Q: What does LAK on r2SCAN geometries give for an O atom (bonded to 1 In, 1 Ga and 2 Zn at 1.88 to 2.27 Å) in amorphous phase of In-Ga-Zn-O with 5:1:6 cation stoichiometry (quenched structure 6, no defects) (remark: such values missed their lab check; a learned potential made the glass)?
A: The ¹⁷O C_Q is -2.44 MHz.

Task: estimate the HSE06 on r2SCAN geometries result for an O atom (bonded to 3 In and 1 Ga; 3.82 Å from the defect) at interstitial H (charge +1; as a hydroxyl; nearest metals Ga at 2.5 Å, In at 2.5 Å, Ga at 2.7 Å, In at 2.7 Å and Ga at 3.0 Å) in a-In-Ga-O (cation ratio In:Ga = 3:1) (remark: such values missed their lab check; a learned potential made the glass; includes a lasting rearrangement of the glass).
Answer: ¹⁷O C_Q -3.12 MHz